{"formula": "wurtzite CoO(0001) with 5.7 bridging OH per nm² (a model of cobalt's native oxide)", "case": "full inhibitor layer of trimethoxy(propyl)silane (bound by Si(nPr)(OMe)3 + H* → SiC5H13O2* + CH4O), 1.40 nm² cell, 2.8 molecules per nm²", "xc": "r2SCAN+rVV10", "highest occupied level of the slab (relative to vacuum) [eV]": -3.48, "lowest unoccupied level of the slab (relative to vacuum) [eV]": -2.47}